{"compound": "ordered La2FeAl0.5Ga0.5C", "space_group": "I4/mmm", "method": "rMS-RPBEl", "remark": "doubtful", "formation enthalpy [eV per atom]": -0.2}